formula & symmetry & system & method & result \\
\hline
WPt₄Cu₃(100) slab & No. 139 & 5.8 Å thick film & DFT-r2SCAN & mean nearest-neighbor separation 2.617 Å; geometric slab thickness excluding atomic radii 4.085 Å; separation of the closest pair of atoms 2.584 Å \\
Sc₅NiAg₄ & - & film with its surfaces parallel to the (110) planes, about 9 Å thick, orientation given in the ordered crystal's axes, with copper in place of the outermost silver & DFT-PBEsol & mean nearest-neighbor separation 2.658 Å; thickness between the outermost atoms 7.103 Å; distance from a substituted site to the nearest host atom in the film 2.620 Å \\
IrCoAl₂(110) slab & No. 123 & 6.2 Å thick film & DFT-r2SCAN & mean nearest-neighbor separation 2.492 Å; geometric slab thickness excluding atomic radii 4.448 Å; separation of the closest pair of atoms 2.435 Å \\
Sr₄IrPd(001) slab & No. 15 & 12.8 Å thick film & DFT-r2SCAN & mean nearest-neighbor separation 2.895 Å; geometric slab thickness excluding atomic radii 12.01 Å; separation of the closest pair of atoms 2.516 Å \\
Al₆TeSe₅ & - & freestanding sheet & DFT-r2SCAN & mean nearest-neighbor separation 2.468 Å; thickness between the outermost atoms 5.383 Å; unit-cell parameter a 3.829 Å; cell length b 22.47 Å; mean separation ⟨d⟩ between tellurium and its 3 closest neighbors 2.665 Å; mean separation ⟨d⟩ between selenium and its 3 closest neighbors 2.462 Å \\
MgPd₂As(001) slab & No. 63 & 3.6 Å thick film & DFT-r2SCAN & mean nearest-neighbor separation 2.555 Å; geometric slab thickness excluding atomic radii 2.797 Å; separation of the closest pair of atoms 2.469 Å \\
Pd₅AuAl₆(001) slab & No. 10 & 19.5 Å thick film & DFT-r2SCAN & mean nearest-neighbor separation 2.606 Å; geometric slab thickness excluding atomic radii 17.59 Å; separation of the closest pair of atoms 2.519 Å \\
Mg2ZrTi & P4mm & (110) surface, 8.4 Å film & DFT-r2SCAN & mean nearest-neighbor separation 2.908 Å; geometric slab thickness excluding atomic radii 6.525 Å; separation of the closest pair of atoms 2.774 Å \\